We ran r2SCAN+U+rVV10 on CdCl6Rb2V in Fm-3m and found that its net moment is 0.00 μB/atom.